Within RPBE on rescaled r²SCAN geometries, a free-standing 1.23 nm thick (111) film of CoSi2 (space group Fm-3m) (12 atomic layers, both faces Si-terminated and cut 0.77 Å above the next Co layer, with 8.2 F atoms/nm² adsorbed in an ordered layer on the top face, 300 K, current along [1-21]) (remark: not checked against measurements) is found to have a conductance per unit width in the ballistic limit of 10.9 G₀/nm, an area-specific ballistic conductance G_bal/A of 0.678 ×10¹⁵ S/m², a ballistic conductance per unit area normalised by its bulk value of 0.849, a conductivity ratio σ/σ_bulk assuming equal, constant relaxation times of 0.690 and a ballistic conductance normalized to the clean-film value in the same crystallographic direction of 0.815.

Within transition-state theory on optB88-vdW//r²SCAN+rVV10, the reaction [C6H13S]* + RuO4 → [C6H13S]ORuO3* at a full inhibitor layer of hexanethiol (bound by HexSH → C6H13S* + ½ H2; 5.7 per nm²) on clean Ru(0001) surface (1.57 nm² cell, gas at 10 Pa) (remark: not checked against measurements; each molecule is taken to wait as the bound ion; from a constrained structure, not a true saddle; the adsorbed precursor is ionized, so this holds only at about one per cell; the top may be a constrained point on the way into the layer; with estimated vibrations) is found to have a lg(r_net / s⁻¹) per site, competing pathways excluded, T = 150 °C of 0.5, a lg(r_net / s⁻¹) per site, competing pathways excluded, T = 250 °C of -0.2 and a lg(r_net / s⁻¹) per site, competing pathways excluded, T = 350 °C of -2.2.

single Y adatom on a free-standing pristine 1H-NbS2 monolayer was studied in r²SCAN+rVV10 on rev-vdW-DF2 geometries (remark: not checked against measurements; noisy, as this method makes the sheet falsely magnetic), where its penetration barrier through the sheet from the landing site equals 4.87 eV.

Within optB88-vdW//rev-vdW-DF2, the reaction Al(CH3CH(CH2)CH3)(dmap)* → Al(CH3CH(CH2)CH3)* + dmap* on Al/Ni-terminated NiAl(110) (dmap: 1-dimethylamino-2-propoxide) (remark: this method puts whole depositions too far uphill) is found to have a reaction energy with each species adsorbed separately of 0.89 eV.

the F-transfer step from adsorbed CF3 to the Rh(111) surface, CF3* → CF2* + F* was studied in RPBE//rev-vdW-DF2, where its activation energy from the adsorbed reactant equals 0.45 eV.

Within rev-vdW-DF2, the surface reaction CH2NH_ads → CH2N_ads + H_ads on C54-type TiSi2(131) terminated by both Si and Ti atoms (axis convention a < b < c) (remark: not checked against measurements) is found to have a reaction energy with each species adsorbed separately of -0.23 eV.

Within rev-vdW-DF2, the adsorbed SiN(C(CH3)(NCH(CH3)2))(CH(CH3)2) species on NiSi2(111) terminated at its Si layer is found to have a shortest N-Si distance (adsorbate N, surface Si) of 1.92 Å, a shortest Si-Ni distance (adsorbate Si, surface Ni) of 2.26 Å, a nearest-neighbour distance from adsorbate Si to surface Si of 2.33 Å, a longest carbon-carbon bond length in the adsorbate of 1.53 Å, a maximum C–N bond distance in the adsorbate of 1.50 Å and a N-Si bond length of the adsorbed species of 1.79 Å.

CH adsorbed on Co/Si-terminated CoSi(100) (1.17 nm² cell) was studied in r²SCAN+rVV10//rev-vdW-DF2 (remark: not checked against measurements; lies above a mixture of thinner and denser layers in rev-vdW-DF2; the slab's lower magnetic state isn't used), where its E_f per adsorbate at 8.5 nm⁻² (average, referenced to CH4(g) and H2(g)) equals 1.81 eV.

Cleavage through a sheet of Os on Al sites in the (111) plane of Al (space group Fm-3m) (3.63 Os per nm² or 1 per 4 primitive cells of the plane, neutral cell, cut between atomic planes 2.30 Å apart) was studied in r²SCAN+rVV10 on r²SCAN geometries (remark: not checked against measurements), where its relaxed cleavage energy (sum over both faces) equals 2.52 J/m^2.

Within scalar-relativistic r²SCAN, an isolated pair of neutral Mo and Te atoms (lowest electronic state found, spin-unrestricted) is found to have a spin-squared expectation value ⟨S²⟩ at 0.8 Å of 0.00, a spin-squared expectation value ⟨S²⟩ at 0.9 Å of 0.00, a spin-squared expectation value ⟨S²⟩ at 1 Å of 2.01, a spin-squared expectation value ⟨S²⟩ at 1.1 Å of 2.01, a spin-squared expectation value ⟨S²⟩ at 1.2 Å of 0.00 and a spin-squared expectation value ⟨S²⟩ at 1.3 Å of 0.00.

Within scalar-relativistic PBE0, the zinc–technetium neutral-atom pair in isolation (lowest electronic state found, head-on collision, by centre-of-mass energy) (remark: not checked against measurements) is found to have a r_min(E = 1000 eV) of 0.610 Å and a r_min(E = 3000 eV) of 0.4354 Å.

the gas-phase dissociative electron attachment e⁻ + VO(OH)3 → VO(OH)2⁻ + OH was studied in B2GP-PLYP-D3(BJ)//ωB97X-D3(BJ) (remark: not checked against measurements), where its minimum energy thermochemically required for the reaction at 0 K equals 3.37 eV.

Within harmonic transition-state theory on RPBE//rev-vdW-DF2, the reaction CHC(C)O* + O* → CC(C)O* + OH* on Mo(321) is found to have a log10 of the forward reaction rate per site in s⁻¹ at unit coverages and 200 °C of -6.0, a log10 of the forward reaction rate per site in s⁻¹ at unit coverages and 300 °C of -2.6, a log10 of the forward reaction rate per site in s⁻¹ at unit coverages and 400 °C of -0.2 and a 300 °C reverse rate constant per site at unit coverages, log10(k/s⁻¹) of 2.5.

Lu-substituted wurtzite AlN (33.3% cation-site substitution) ((0001) film at -3% biaxial strain, one quasi-random Al32Lu16N48 cell) was studied in LDA (remark: the same calculation in r2SCAN+rVV10 missed its lab check), where its electromechanical coupling coefficient k_t² equals 6.6 %.

Within r2SCAN, polar orthorhombic (Pca21) Hf0.5Zr0.5O2 with La on 6.25% of the cation sites, compensating vacancies on 1.56% of the O sites and uncompensated vacancies on 3.12% of the O sites (stress-free, one quasi-random Hf15Zr15La2O61 cell) (remark: not checked against measurements) is found to have a direction-averaged clamped-strain static permittivity of 24.9, a mean electronic dielectric constant of 5.51, an εa at fixed strain (static, long axis) of 21.9, a constant-strain static dielectric constant, b-axis component of 26.4 and a static dielectric constant along the polar c axis at fixed strain of 26.3.

Within r²SCAN+rVV10//rev-vdW-DF2, C2 adsorption on Si-terminated MnP-type RhSi(011), axes ordered b < a < c (remark: the same calculation in rev-vdW-DF2 missed its lab check) is found to have a formation energy (reference species: CH4(g), H2(g)) of 4.77 eV.

Within r²SCAN + T-matrix and Boltzmann transport, the F_{C} defect in diamond (carbon) (charge -1, 2 unpaired electrons, no free-carrier scattering, 1e20 defects/cm³) (remark: this method missed its lab check on dopants that give free carriers; leaves out scattering by the defect's spin or reorientation) is found to have a reduction in lattice thermal conductivity at 300 K of 74 % and an additional thermal resistivity at 300 K of 1.2 m K/kW.

Within LAK with a full core hole on r²SCAN geometries, an O atom (neighbours Zn at 1.90 Å (which has 3 O), Ga at 1.93 Å (5 O), In at 2.16 Å (4 O); 2.15 Å from the defect) at an O vacancy (charge +2; the missing O was bonded to 1 In and 3 Zn; nearest metals In at 1.6 Å, Zn at 2.5 Å, Zn at 2.5 Å, Zn at 2.7 Å and Ga at 3.0 Å) in amorphous mixed oxide of indium, gallium and zinc in the atomic proportions 1:1:4 (remark: such values missed their lab check; a learned potential made the glass) is found to have an O K-edge NEXAFS onset shift referenced to the same atom without the defect of -0.58 eV and an O K-edge NEXAFS centroid shift referenced to the same atom without the defect of 0.09 eV.

wurtzite Al0.67Sc0.33N with In on 4.17% of the cation sites (stress-free, one quasi-random Al30Sc16In2N48 cell, single domain) was studied in HSE06 (remark: the same calculation in r2SCAN+rVV10 missed its lab check), where its piezoelectric charge coefficient (d33) equals 22.2 pm/V, its piezoelectric charge coefficient (d31) equals -8.0 pm/V, its piezoelectric charge coefficient (d15) equals -2.4 pm/V and its clamped-film piezoelectric coefficient d33,f along c equals 11.95 pm/V.

An O atom (bonded to 1 H at 0.97 Å, 1 Ti at 2.05 Å and 1 Hf at 2.06 Å; bonded to the added H; 2.0 Å into the monoclinic HfO2(010) from the electrode's outer plane) at interstitial H (2.2 Å into the monoclinic HfO2(010) from the electrode's outer plane) in a stack of monoclinic HfO2(010) slab contacted on both sides by TiN(001), with a surplus of 3.7 O atoms nm⁻² was studied in PBEsol ΔSCF on r²SCAN geometries (remark: atoms' shifts narrowly missed their lab check; one small model of the interface; the oxide's binding energies are probably too high), where its O 1s CEBE (zero at EF, scale calibrated to one measured line) equals 531.81 eV.

Within r²SCAN with semicore states, an O atom (bonded to 3 In at 2.10 to 2.26 Å) in amorphous In2O3 (defect-free, quenched sample 2) (remark: such values missed their lab check; a learned potential made the glass) is found to have a C_Q (e²qQ/h) of ¹⁷O of 5.60 MHz.

Within r²SCAN+rVV10, initially bare Ni(100), after adsorbing 25.0 H per nm² (0.96 nm² cell) (remark: a rebuilt layer, which a real surface needn't reach; from a provisional projection; its electronic state is in doubt) is found to have a ⟨ICOHP⟩ of intact Ni–Ni back bonds, before modification, surface Ni sites taking up 3 added H of -1.06 eV and a mean ICOHP of the intact Ni–Ni back bonds after modification, for surface Ni bonded to 3 added H of -0.81 eV.

Within transition-state theory on rev-vdW-DF2//r²SCAN+rVV10, the reaction MoCl5 → MoCl4* + Cl* at a full inhibitor layer of 1-hexene (bound by BuCHCH2 → C6H11* + ½ H2; 3.4 per nm²) on clean W(110) surface (1.48 nm² cell, gas at 10 Pa) (remark: not checked against measurements; from a constrained structure, not a true saddle; the adsorbed precursor is ionized, so this holds only at about one per cell; the inhibitors move aside, over an unknown barrier; the rate leaves out the wait in a deeper state, so may be far too fast; the top may be a constrained point on the way into the layer; with estimated vibrations) is found to have an Arrhenius parameter Ea for the rate constant from the adsorbed state at 400 °C of 0.89 eV and a base-10 logarithm of the unimolecular rate constant from the adsorbed state in s⁻¹ at 400 °C of 5.5.

Within r2SCAN, an O atom (bonded to 1 In, 1 Ga and 1 Zn at 1.82 to 2.10 Å) in non-crystalline InGaZnO4 formed by cooling at 270 kelvin per picosecond (defect-free, quenched sample 2) (remark: such values missed their lab check; a learned potential made the glass) is found to have a C_Q (e²qQ/h) of ¹⁷O of 5.74 MHz and an EFG asymmetry parameter η of 0.76.

Within r²SCAN with spin–orbit coupling, HfRe2 (space group P63/mmc) (r2SCAN structure) is found to have an average Fermi velocity of 3.33 ×10⁵ m/s.

Within HSE06+rVV10 on r²SCAN+rVV10 geometries, one In atom on free-standing pristine monolayer 1H-WSe2 (remark: not checked against measurements) is found to have a penetration barrier through the sheet from the landing site of 5.21 eV.

Within r²SCAN+rVV10, the reaction Si-O + NH3 → Si-NH2 + H-O of one molecule with one Si-O bond in phosphosilicate glass (P/Si molar ratio 0.125, simulated as Si32P4O74) (at one 1.61 Å bond picked as typical, with the attacked Si bonded to 4 O, and the leaving O to 2 Si at an angle of 156° to the bond, with the molecule beside it, before it reacts) (remark: the glass is a bond-switching model) is found to have a Si–O distance (attacked atom to leaving atom) of 1.61 Å, a Si–N distance (attacked atom to the molecule's N) of 3.80 Å, a N(molecule)–H(transferred) distance of 1.02 Å and a distance between the leaving O and the transferred H of 3.54 Å.

Within r2SCAN, calcium-doped Hf0.25Zr0.75O2, monoclinic P21/c polymorph, 3.12% cation-site substitution, 1.56% of O sites vacant as compensation (stress-free, one quasi-random Zr24Hf7CaO63 cell) is found to have a direction-averaged clamped-strain static permittivity of 19.3, a lowest principal low-frequency permittivity at constant strain, electronic plus ionic of 16.1, an intermediate principal static κ at fixed strain of 20.3 and a highest principal static relative permittivity at constant strain of 21.7.

The reaction Ge2H6(g) + H* → GeH3* + GeH4(g) (exchange with a surface group; the two bonds swap partners) at a surface Si atom on H-terminated Si(001)-(2×1) with one subsurface P atom directly below the reaction site (2.36 nm² cell) was studied in RPBE//r²SCAN+rVV10 (remark: not checked against measurements), where its adsorption energy before reaction (negative if bound) equals 0.38 eV, its reaction energy from separated reactants to separated products equals 0.10 eV, its reaction energy from separated reactants to adsorbed products, before desorption equals 0.30 eV and its desorption energy of the volatile product equals -0.20 eV.

A Si atom (bonded to 3 O at 1.64 to 1.68 Å and 1 N at 1.69 Å; bonded to the added N; at the interface) at an O vacancy with added N (charge -1; 0.9 Å into the amorphous InGaZnO4 from the interface) in a stack of a-SiO2/a-InGaZnO4 stack was studied in r²SCAN ΔSCF on HSE06 geometries (remark: atoms' shifts narrowly missed their lab check; one small model of the interface; the frozen core made Si's shifts 12% too large in test molecules), where its Si 2p BE shift vs. the same atom without the defect equals -1.01 eV.

Within rev-vdW-DF2//r²SCAN+rVV10, acetone adsorbed on Si0.5Ge0.5(100)-(2×1), with one H on each dimer atom (coverage 0.82 per nm², intact) (remark: not checked against measurements; one random arrangement of the alloy; at best metastable, as a reacted form is lower in r2SCAN+rVV10) is found to have an E_ads (negative for stable adsorption) of -0.33 eV.

Within r²SCAN molecular dynamics, one impact of a neutral 50 eV Ar atom on p(2×2) asymmetric-dimer model of clean Si(100) (incident at 75° from the normal, on a line that passes 1.56 Å from Si at the top and 1.55 Å from Si 0.7 Å below the top, slab at 0 K, depths below the host's highest atom, negative above it) (remark: one trajectory, not a mean) is found to have an instantaneous separation r between the projectile and its nearest neighbour at 0.8 fs of 3.85 Å, an instantaneous separation r between the projectile and its nearest neighbour at 5 fs of 3.78 Å, an instantaneous separation r between the projectile and its nearest neighbour at 9.2 fs of 3.83 Å, an instantaneous separation r between the projectile and its nearest neighbour at 13.4 fs of 3.98 Å, an instantaneous separation r between the projectile and its nearest neighbour at 17.6 fs of 4.00 Å and an instantaneous separation r between the projectile and its nearest neighbour at 21.7 fs of 3.41 Å.